Relaxed structures from a DFT study of P on N's site next to interstitial Ga in GaN (P63mc)

They can include metastable forms and reference structures, such as a clean host or a free molecule. Learned potentials proposed many of the starting structures, and made any amorphous part.

A periodic cell (Ga79N77P, charge +2, net moment 1 μB), relaxed in HSE06:
157
Lattice="11.1438 -2.7574 5.1846 -1.592 -8.2721 10.3692 6.3679 -5.5148 -10.3692" pbc="T T T"
N 7.969 -6.429 -8.418
Ga 6.374 -7.36 -7.817
N 6.379 -7.368 -5.865
N 9.576 -7.361 -5.836
N 12.731 -7.333 -5.765
N 4.762 -4.595 -5.819
Ga 4.76 -6.486 -5.32
Ga 7.977 -6.455 -5.283
Ga 6.379 -9.206 -5.227
Ga 9.552 -9.188 -5.169
Ga 11.134 -6.417 -5.168
N 4.737 -6.503 -3.351
N 6.382 -3.597 -3.409
N 6.366 -9.252 -3.263
N 7.971 -6.475 -3.332
N 3.134 -3.651 -3.289
N 9.549 -9.193 -3.22
N 12.725 -9.188 -3.233
N 15.915 -9.191 -3.224
N 11.127 -6.416 -3.216
Ga 4.745 -4.569 -3.13
Ga 8.017 -4.565 -2.956
Ga 6.378 -7.444 -2.783
Ga 4.758 -10.121 -2.594
Ga 7.974 -10.125 -2.592
Ga 11.145 -10.116 -2.594
Ga 14.308 -10.117 -2.619
Ga 9.553 -7.359 -2.597
Ga 12.716 -7.356 -2.606
Ga 15.909 -7.351 -2.615
Ga 6.084 -5.448 -1.343
N 14.296 -10.123 -0.674
N 12.71 -7.357 -0.654
N 6.361 -12.861 -0.628
N 4.755 -10.112 -0.642
N 7.945 -10.086 -0.642
N 11.156 -10.13 -0.643
N 3.13 -7.373 -0.639
N 9.583 -7.413 -0.637
N 6.29 -7.326 -0.641
N 11.228 -4.58 -0.63
P 8.023 -4.523 -0.646
N 3.181 -1.843 -0.634
N 4.722 -4.631 -0.322
Ga 14.272 -6.405 -0.087
Ga 4.771 -11.951 0.011
Ga 11.151 -11.956 -0.004
Ga 7.948 -11.929 -0.005
Ga 14.32 -11.947 -0.005
Ga 6.338 -9.226 -0.008
Ga 9.58 -9.24 0.001
Ga 12.728 -9.193 -0.01
Ga 11.142 -6.425 0.01
Ga 3.104 -3.66 0.036
Ga 1.591 -0.91 0.005
Ga 8.024 -6.665 0.149
Ga 4.569 -6.548 0.256
Ga 6.193 -3.435 0.264
N 7.965 -11.931 1.944
N 11.148 -11.947 1.947
N 3.175 -9.18 1.943
N 6.368 -9.172 1.93
N 9.558 -9.189 1.95
N 12.73 -9.191 1.948
N 9.554 -14.699 1.955
N 14.322 -11.952 1.954
N 4.773 -11.937 1.966
N 7.957 -6.467 2.043
N 1.591 -6.433 1.963
N 11.138 -6.428 1.963
N 3.164 -3.672 1.983
N 9.599 -3.652 2.038
N 4.749 -6.468 2.112
N 6.35 -3.638 2.127
Ga 6.382 -12.861 2.557
Ga 9.557 -12.858 2.575
Ga 12.729 -12.866 2.592
Ga 4.772 -10.082 2.56
Ga 7.961 -10.093 2.574
Ga 11.139 -10.117 2.59
Ga 14.301 -10.122 2.582
Ga 9.577 -7.371 2.639
Ga 12.722 -7.364 2.589
Ga 1.583 -4.599 2.609
Ga 7.98 -4.59 2.619
Ga 11.179 -4.605 2.64
Ga 3.193 -1.834 2.591
Ga 3.13 -7.381 2.677
Ga 6.364 -7.378 2.675
Ga 4.739 -4.591 2.661
Ga 6.365 -1.778 2.68
N 6.397 -12.863 4.516
N 9.571 -12.871 4.519
N 12.722 -12.876 4.544
N 1.625 -10.091 4.529
N 4.789 -10.059 4.497
N 7.959 -10.08 4.519
N 11.126 -10.113 4.542
N 12.716 -7.36 4.539
N 14.321 -15.614 4.582
N 3.172 -7.357 4.6
N 6.368 -7.355 4.598
N 9.555 -7.354 4.571
N 1.603 -4.6 4.555
N 4.768 -4.601 4.593
N 7.965 -4.595 4.564
N 11.151 -4.598 4.577
Ga 4.8 -11.897 5.016
Ga 8.01 -11.914 5.1
Ga 12.729 -14.698 5.213
Ga 14.294 -11.973 5.181
Ga 11.142 -11.946 5.183
Ga 3.204 -9.192 5.202
Ga 6.377 -9.191 5.205
Ga 9.547 -9.189 5.193
Ga 12.688 -9.193 5.195
Ga 1.593 -6.426 5.212
Ga 4.773 -6.437 5.215
Ga 7.962 -6.432 5.199
Ga 11.135 -6.437 5.198
Ga 6.365 -3.674 5.188
Ga 9.551 -3.674 5.192
N 8.034 -11.904 7.042
N 11.152 -11.937 7.135
N 9.557 -9.183 7.141
N 7.956 -6.438 7.142
N 11.145 -6.442 7.141
N 12.726 -14.699 7.16
N 3.188 -9.195 7.151
N 6.374 -9.2 7.159
N 1.59 -6.439 7.156
N 4.776 -6.442 7.159
Ga 9.569 -12.851 7.776
Ga 12.735 -12.856 7.765
Ga 1.601 -10.099 7.786
Ga 4.778 -10.097 7.781
Ga 7.976 -10.1 7.78
Ga 11.138 -10.104 7.784
Ga 3.184 -7.35 7.782
Ga 6.37 -7.355 7.785
Ga -0.001 -7.349 7.79
Ga 9.547 -7.347 7.77
N 11.154 -10.095 9.74
N 4.735 -10.035 9.743
N 8.009 -10.04 9.741
N 6.371 -7.359 9.737
N 3.167 -7.318 9.731
N 9.554 -7.321 9.722
Ga 11.215 -11.927 10.381
Ga 6.379 -9.179 10.388
Ga 3.145 -9.129 10.376
Ga 9.592 -9.128 10.378
Ga 8.262 -11.768 10.515
N 11.157 -11.945 12.335
N 6.368 -9.195 12.341
N 9.552 -9.191 12.331
Ga 7.962 -10.079 13.013
